Calculated properties

HSE06 hybrid DFT gives Si incorporated on the Bi sublattice in Ag$_{4}$SnBi in F$\bar{4}$3m, No. 216 (1/4 substitution) (remark: doubtful) a substitutional energy of 1.10 eV.
r2SCAN meta-GGA predicts that Bi substituting for Hf in HfNb4MoN6 in R3 (1 in 4) (remark: doubtful) has a substitutional energy of 8.27 eV.
HSE06 hybrid DFT predicts that N incorporated on the S sublattice (site 1 of 2) in Y$_{4}$CS$_{3}$ in I4/mmm, No. 139 (1/12 substitution) has a substitutional energy of 1.72 eV.
SCAN+rVV10 predicts that Re incorporated on the Ta sublattice in ditantalum pentoxide in Cmmm, No. 65 (1/8 substitution) (remark: doubtful: it includes the strain energy of another functional's geometry) has a substitutional energy of 6.20 eV.
HSE06 hybrid DFT gives Bi incorporated on the Pt sublattice in SnPtS$_{3}$Se in C2/m, No. 12 (1/8 substitution) a substitutional energy of 1.65 eV.
MACE-MPA-0 (machine-learned potential) predicts that Y incorporated on the Pd sublattice in Cu3Au-type PdCu$_{3}$ (1/8 substitution) has a substitutional energy of 0.62 eV.
HSE06 hybrid DFT predicts that vanadium incorporated on the Zr sublattice (14-fold site) in ZrCoSi$_{2}$ in Immm, No. 71 (1/8 substitution) has a substitutional energy of 2.27 eV.
r2SCAN+D3(BJ)-ATM gives Zn incorporated on the P sublattice in a sheet of AgP$_{2}$VS$_{6}$ (1/4 substitution) (remark: not the ground state) a substitutional energy of 1.51 eV.
r2SCAN+SOC gives Zn incorporated on the Al sublattice in Mg$_{4}$Pt$_{5}$Al in P4/mmm, No. 123 (1/4 substitution) (remark: doubtful: it includes the strain energy of another functional's geometry) a substitutional energy of 0.91 eV.
DFT-LDA predicts that Ge incorporated on the N sublattice in magnesium carbodiimide in R$\bar{3}$m, No. 166 (1/32 substitution) (remark: doubtful: it includes the strain energy of another functional's geometry) has a substitutional energy of 6.98 eV.
vdW-DF2 gives Br incorporated on the Se sublattice (site 1 of 2) in LaIr$_{4}$Se$_{8}$ in R$\bar{3}$m, No. 166 (1/16 substitution) (remark: doubtful: it includes the strain energy of another functional's geometry) a substitutional energy of -1.01 eV.
DFT-LDA gives Mn incorporated on the Cu sublattice in CuAl$_{7}$ in P4/mmm, No. 123 (1/8 substitution) (remark: doubtful: it includes the strain energy of another functional's geometry) a substitutional energy of 0.01 eV.
PET-MAD-S 1.6 (machine-learned potential) gives Cl incorporated on the F sublattice (next to 1 Zn) in Fr$_{2}$ZnF$_{4}$ in I4/mmm, No. 139 (1/20 substitution) a substitutional energy of 2.03 eV.
vdW-DF3-opt2 predicts that Cd incorporated on the Zn sublattice in YInZnS$_{3}$ in Cmcm, No. 63 (1/6 substitution) (remark: doubtful: it includes the strain energy of another functional's geometry) has a substitutional energy of 0.58 eV.
r2SCAN meta-GGA gives Pd substituting for Si in CoNiSi in Pnma (1 in 8) (remark: doubtful: it includes the strain energy of another functional's geometry) a substitutional energy of 1.73 eV.
rVV10 gives Cl incorporated on the Se sublattice (site 5 of 7) in ordered HfTaSe$_{3.5}$Te$_{0.5}$ in Pm, No. 6 (1/14 substitution) a substitutional energy of -0.73 eV.